Simulation summary

At the r2SCAN+rVV10 level, Pca2₁ ZrO₂ with 18.8% Ho on cation sites, compensated by vacancies on 4.69% of O sites (0 GPa, Zr₂₆Ho₆O₆₁ quasirandom supercell, single configuration) (remark: the polar phase is strongly distorted; a more distorted form of the stress-free polar phase is lower) shows an average Born effective charge of Ho of 3.92 e, an average Born effective charge of Zr of 5.29 e and an average Born effective charge of O of -2.64 e.